* Ti4N5 (space group #87), slab: large: DFT-r2SCAN adsorption energy of Cl less that of OH by r2SCAN -0.47 eV